At the r2SCAN+U level, trigonal strontium nickel osmium oxide SrNiOsO₆ (P312, trigonal) shows an in-plane electron effective mass m*ab of 0.69 m_0 and an electron effective mass along c of 1.2 m_0.
According to r2SCAN+U, K2MnV4O12 (P21/c) has an electron effective mass at 12° from the c axis of 3.2 m_0, a me* at 12° from the (100) plane normal of 4.3 m_0 and a b-axis electron effective mass of 16 m_0.
According to r2SCAN+U, perovskite CrInO₃ has a b-axis electron effective mass of 0.32 m_0, an electron effective mass along c of 0.37 m_0 and an electron effective mass along the a axis of 0.41 m_0.
At the r2SCAN level, orthorhombic sodium gold phosphide Na₂AuP (Cmcm, orthorhombic) shows an electron effective mass along c of 0.078 m_0, an electron effective mass along the a axis of 0.51 m_0 and a b-axis electron effective mass of 0.63 m_0.
According to r2SCAN+rVV10, monoclinic rubidium lithium calcium bromide Rb₂Li₂CaBr₆ (C2/m, monoclinic) has a me* (3° from c*) of 0.36 m_0, an electron effective mass at 3° from the a axis of 0.40 m_0 and a b-axis electron effective mass of 0.42 m_0.
At the r2SCAN level, triclinic rubidium lithium tin fluoride RbLi₂SnF₈ (P-1, triclinic) shows an effective electron mass at 6° to the [1−10] direction of 11 m_0 and an effective electron mass at 7° to the [110] direction of 33 m_0.
According to r2SCAN+rVV10, monoclinic thallium yttrium titanium sulfide Tl₂Y₂TiS₆ (C2/m, monoclinic) has a b-axis electron effective mass of 1.9 m_0, an electron effective mass at 6° from the c axis of 2.3 m_0 and a me* at 6° from the (100) plane normal of 3.2 m_0.
According to r2SCAN, Rb3PaO4 (P2/c) has an electron effective mass along c of 5.3 m_0, an effective mass of electrons normal to the (100) plane of 26 m_0 and a b-axis electron effective mass of 47 m_0.
According to r2SCAN+rVV10, monoclinic thallium promethium erbium telluride Tl₃Pm₂ErTe₆ (C2/m, monoclinic) has an electron effective mass along the a axis of 0.41 m_0, a b-axis electron effective mass of 0.46 m_0 and a conduction-band effective mass normal to the (001) plane of 4.1 m_0.
At the r2SCAN level, orthorhombic potassium uranium plutonium oxide K₄UPu₃O₁₂ (Immm, orthorhombic) shows an electron effective mass along c of 2.2 m_0, an electron effective mass along the a axis of 2.7 m_0 and a b-axis electron effective mass of 3.6 m_0.
According to r2SCAN+rVV10, rhombohedral barium calcium selenide Ba₄CaSe₅ (R-3m, rhombohedral) has an in-plane electron effective mass m*ab of 0.42 m_0 and an electron effective mass along c of 0.45 m_0.
According to r2SCAN+U, Al4V2O9 (P-3c1) has an in-plane electron effective mass m*ab of 18 m_0 and an electron effective mass along c of 2.5 m_0.